Calculated properties

When Ir5RhAl6 intermetallic in Cmmm is calculated with DFT-PBEsol, the elastic Debye temperature θD is 419.6 K.

When Fe13Ge3 (iron germanide) in Pm-3m is calculated with DFT (r2SCAN), the formation energy per atom is -0.05 eV per atom.

When a Hf_Al center (site 1 of 2) in D022 niobium trialuminide (1/27 substitution) is calculated with r2SCAN+D3(BJ)-ATM+SOC, the D(E) averaged from about 0.4 eV below to about 0.4 eV above EF is 0.175 states/eV per atom.

When a two-dimensional structure of TiHf2S6 (titanium hafnium sulfide) in P-31m (2-layer slab) is calculated with hybrid DFT (HSE06), the E_vac − E_CBM is 5.21 eV.

We ran DFT (r2SCAN) on CoSn intermetallic in P63/mmc and found that its formation energy per atom is 0.17 eV per atom. Experiment gives CoSn (P6/mmm) a formation enthalpy of -7 kcal/mol (298 K).

We ran DFT-PBEsol on the (100) surface of Ba4Bi2O in I4mm (10.4 Å film) and found that its ionisation energy is 2.29 eV.

We ran r2SCAN+rVV10 on a neutral S-on-Se antisite in WMo3S6Se2 in Imm2 (24-atom cell, from the pure elements) and found that its formation energy is -0.56 eV.

We ran DFT-PBEsol on SrZn2Al2 intermetallic in I4/mmm (remark: without LO-TO splitting) and found that its highest-frequency Γ mode without LO–TO splitting is 255 cm-1.